HfNiPt6 (space group P4/mmm) by DFT (r2SCAN) => net magnetization 0.00 μ_B/atom
Cd2Cs3F9Sr (space group #164) by DFT (r2SCAN) => formation enthalpy -3.05 eV/atom
Ba2InLuSe5 (space group #36) by r²SCAN+rVV10 => conduction-band density-of-states effective mass 0.28 m0, effective conduction band density of states (300 K) 3.7e+18 per cm³, energy distance from the lowest conduction band to the next 0.52 eV, hole effective mass mh* 1.1 m0, hole DOS effective mass 1.3 m0, Nv at 300 K 3.8e+19 per cm³
Ga3Pt2Y (space group #191) by DFT (r2SCAN) => distance between the nearest platinum and gallium atoms 2.62 Å, distance between the nearest yttrium and platinum atoms 3.08 Å
AuCsSe3Th (space group #63) by hybrid DFT (HSE06) => calculated electronic band gap 2.46 eV
FeZn (space group #51) by DFT (r2SCAN) => average QTAIM atomic volume of Fe 12.4 Å^3, average QTAIM atomic volume of Zn 12.8 Å^3
Ag2Ga8Ir (space group #12) by DFT (r2SCAN) => CIE L* 85, a* -1, b* value 1, CIELAB chroma C* 1
C28H24N6NiO4S4 (space group #2) by DFT (r2SCAN) => r²SCAN energy gap without spin-orbit interaction 0.89 eV
Fe3Ir12Rh (space group #123) by DFT (r2SCAN) => maximum spin moment within an atomic sphere 3.24 μB
RbCaPuBr6 (space group P-31c) by r²SCAN+rVV10 => plutonium site moment 4.80 μB
Ge2Mg2Pt (space group #12) by DFT (r2SCAN) => atomic volume 18.2 A^3/atom
Li3PuCl7 (space group Cm) by r²SCAN+U => plutonium site moment 3.87 μB